{"compound": "bare m-HfO2(-111) surface", "system": "B atom (bonded to 3 F, and to O of the surface) of intact adsorbed BF3, areal coverage of 0.76 per square nanometer", "method": "PBEsol ΔSCF on r²SCAN+rVV10 geometries", "remark": "its lab check passed, but had no case like this", "binding energy Eb of the boron 1s level with respect to the vacuum level of the surface without adsorbates (calibrated to one measured line) [eV]": 199.15}